Calculated properties

formula, space group, theory, result, lab value
hexagonal B3Be2N7, P-62m, r2SCAN+rVV10, net magnetic moment μ 0.00 μ_B/atom, -
La4Ti2W7O27, P321, r²SCAN, average volume per atom 13.2 Å3/atom, -
orthorhombic zirconium oxide, Pbca, HSE06 with spin-orbit coupling, calculated band gap 5.44 eV, ZrO2 (phase not stated): band gap = 5.8 eV
tetragonal HgTe2Zn, I-42d, r2SCAN+rVV10, G-modulus 19 GPa; E 49 GPa, -